Simulation summary

| formula | symmetry | system | method | remark | result | lab value |
|---|---|---|---|---|---|---|
| FeB-type YNi | Pnma | (010) surface, 8.1 Å film | r2SCAN | - | N(E) within ~0.2 eV of EF 0.693 states/eV per atom | - |
| (11-20)-oriented trigonal In2CO surface | P3m1 | d_slab = 3.7 Å | PBE | - | calculated VBM–CBM gap 0.3 eV | - |
| (001)-oriented cubic NaO3Br surface | P213 | d_slab = 13.3 Å | LDA | doubtful: it includes the strain energy of another functional's geometry | specific surface energy 0.3 J m-2 | - |
| (11-20)-oriented trigonal MgZn2Se3 surface | P3m1 | d_slab = 8.1 Å | r2SCAN | - | electron affinity 3.4 eV | - |
| trigonal Ta6CN2 | P-31m | neutral vacant nitrogen site, 27-atom host supercell, chemical potentials taken from the elemental phases | r2SCAN | doubtful: it includes the strain energy of another functional's geometry | formation enthalpy 3.7 eV | - |
| orthorhombic BaPb | Cmcm | - | PBE | - | N(E) within ~0.2 eV of EF 0.430 states/eV per atom | - |
| monoclinic Sc6AlInN8 | P2/m | neutral vacant scandium site (site 1 of 4), 32-atom supercell | PBE | - | mean outward relaxation of the nearest neighbours around the defect 0.132 Å; largest displacement of a host atom 0.134 Å | - |
| tetragonal ordered Zr0.5Hf0.5N | P4/mmm | neutral hafnium antisite on the zirconium site, 32-atom supercell | PBEsol | - | mean outward relaxation of the nearest neighbours around the defect -0.033 Å; largest displacement of a host atom 0.034 Å | - |
| (11-20)-oriented trigonal ordered ZnS0.5Se0.5 surface | P3m1 | d_slab = 9.9 Å | PBEsol+D3(BJ) | doubtful: it includes the strain energy of another functional's geometry | specific surface energy 0.7 J m-2 | - |
| (101)-oriented tetragonal CaFe2P2 surface | I4/mmm | d_slab = 7.1 Å | r2SCAN | doubtful | work function 4.7 eV | - |
| (11-20)-oriented magnesium metasilicate ilmenite surface | - | d_slab = 4.7 Å | HSEsol | - | calculated lowest direct bandgap 5.681 eV | bulk MgSiO3 (enstatite, Pbca): band gap 8.8 eV (300 K, normal-incidence specular reflectance) |
| Cu2NCl | C2 | (100) surface, 4.7 Å film | PBEsol | - | ionization energy 6.4 eV | - |
| hexagonal HfMoN2 | P-6m2 | - | PET-OMat-S (machine-learned potential) | - | bulk modulus 298 GPa | - |
| trigonal ordered AgCl0.25I0.75 | P3m1 | neutral vacant silver site (site 1 of 4), 32-atom supercell | LDA | doubtful | total spin magnetic moment of the cell 0.357 Bohr magnetons; largest single-site spin moment (m_max) 0.047 Bohr magnetons | - |
| Ag2CuAl | Cm | - | r2SCAN | - | atomic volume 15 Å³/atom | - |
| (110)-oriented tetragonal Cs3BrI2 surface | P4/mmm | d_slab = 9.4 Å | LDA | - | electron affinity 1.8 eV | - |
| In2S3 | R-3c | (10-11) surface, 11.0 Å film | PBE | - | specific surface energy 0.2 J m-2 | - |
| rhombohedral ordered Mg0.8Zn0.2O | R-3m | - | HSEsol | - | calculated maximum gap around the Fermi energy 4.930 eV; calculated HOMO-LUMO gap 4.930 eV | - |
| In3GaSe3S | Pm | sheet, 1 layer | r²SCAN+D3(BJ) | doubtful | ionization energy 6.3 eV | - |
| HfZrO4 | P21/m | (010) surface, 5.4 Å film | PBE | - | ionization energy 5.5 eV | - |
| tetragonal HfTiSnSiO8 | I-4m2 | - | r2SCAN | - | highest phonon frequency at q = 0 for the cell used in the calculation 982.3 cm^-1 | - |
| rhombohedral dibismuth tritelluride (Bi2Te3) | R-3m | sheet, layer count 2 | LDA | - | calculated lowest direct bandgap 0.548 eV | bulk Bi2Te3 (R-3m): smallest direct gap 0.18 eV |
| tetragonal LiFeP | P4/nmm | - | LDA | - | N(E) within ~0.4 eV of EF 0.540 states/eV per atom | - |
| SrCd2P2 | - | (0001) film, approximately 15 Å thick, indexed in the ordered unit cell, with Zn on the outermost Cd sites | PBEsol | - | electron affinity 4.6 eV | - |
| chromic iodide (CrI3) | - | sheet | PBEsol | - | length of lattice vector a 6.816 Å; ⟨dNN⟩ 2.688 Å; height difference Δz between the highest and lowest atoms 3.081 Å; avg. distance from I to its 2 NNs 2.688 Å | - |
| Mo2Se3Te | P3m1 | Br substituting for Se (site 1 of 3), under -3% of biaxial strain in the (0001) plane, 1 in 12 | PET-MAD-S 1.6+D3(BJ) (machine-learned potential) | - | energy of substitution 0.6 eV | - |
| AlSe | C2/m | sheet, 1 layer | PBE0@PBE | - | calculated lowest direct bandgap 4.029 eV | - |
| rhombohedral dilithium oxide (Li2O) | R-3m | nitrogen substitutional on oxygen, doped with 25% nitrogen and biaxially strained by +2% in the (111) plane | PBEsol+D3 | - | total spin magnetic moment of the cell 1 Bohr magnetons; largest single-site spin moment (m_max) 0.266 Bohr magnetons | - |
| (110)-oriented tetragonal RhCoAl2 surface | P4/mmm | d_slab = 8.3 Å | r2SCAN | - | magnetic moment 0.1 μB per atom | - |
| tungsten(IV) sulfide (WS2) | - | phosphorus substitutional on sulfur in a sheet, 1-in-24 replacement | vdW-DF-cx | - | work function 5.8 eV | - |
| Ta3Al5 | Pmmm | - | LDA | - | N(E) within ~0.4 eV of EF 0.504 states/eV per atom | - |
| rhombohedral magnesium zirconium trioxide (MgZrO3) | R-3 | - | PBE | - | G_VRH 70.24 GPa; E_Hill 181.2 GPa; stiffness matrix element C11 274.1 GPa; stiffness matrix element C12 128.5 GPa; stiffness matrix element C13 74.40 GPa; stiffness matrix element C33 216.1 GPa | - |